DFT results

Formula & Space group & Case & Functional & Result \\
\hline
SrPd$_2$Ga & R$\bar{3}$m & wavelength: 800, thickness: 10 & DFT-PBEsol & minimum ħω_p over polarizations 3.25 eV; ratio of the second-largest to the largest principal plasma energy 1; reflectance (800 nm) 69 %; plasmonic figure of merit −ε′/ε″ at 800 nm 1.88; lightness L* 76; CIELAB red–green component -1 \\
Li3Ge & Fm-3m & wavelength: 555, thickness: 10 & DFT-PBEsol & minimum ħω_p over polarizations 5.96 eV; ratio of the second-largest to the largest principal plasma energy 1; optical transmission window width above the lowest-energy plasmon 0.75 eV; reflectance (555 nm) 4 %; plasmonic figure of merit −ε′/ε″ at 555 nm 0.00; lightness L* 54 \\
zirconium silicon telluride & P4/nmm & wavelength: 633, thickness: 10 & DFT-PBE & minimum ħω_p over polarizations 1.16 eV; reflectance (633 nm) 38 %; plasmonic figure of merit −ε′/ε″ at 633 nm 0.00; lightness L* 71; CIELAB red–green component -4; yellowness (b*) 0.00 \\
NaB2P2 & Pmm2 & wavelength: 633, thickness: 10 & DFT-PBEsol & minimum ħω_p over polarizations 2.07 eV; optical transmission window width above the lowest-energy plasmon 0.15 eV; reflectance (633 nm) 36 %; plasmonic figure of merit −ε′/ε″ at 633 nm 0.00; lightness L* 42; CIELAB red–green component 21 \\